DFT results

The reaction La* + 3 F* + SiCl4(g) → La vacancy + LaF2Cl(g) + SiFCl3(g) at a top La atom (originally bonded to 9 F) on LaF3(0001) surface (1.33 nm² cell) was studied in HSE06-D3(BJ)//r²SCAN+rVV10 (remark: r2SCAN+rVV10 missed its lab check on which materials etch), where its overall reaction energy per atom removed equals 5.38 eV.
Within rev-vdW-DF2, the surface reaction SiClN(CH3)2* → SiN(CH3)2* + Cl* on the Si-terminated PtSi(011) surface (axes b < a < c) is found to have a Si-Cl separation at the saddle point for the dissociating bond of 2.54 Å, a magnitude of the TS imaginary frequency with the slab atoms held fixed of 56 cm⁻¹, a q_ads(TS), net Bader charge of 0.10 e and a change in forward activation energy on including zero-point energy of -0.05 eV.